{"formula": "NiRuSi", "sg": "Pnma, No. 62", "case": "(001) facet, 10.4 Å film", "xc": "DFT (PBEsol)", "vacuum work function [eV]": 4.8}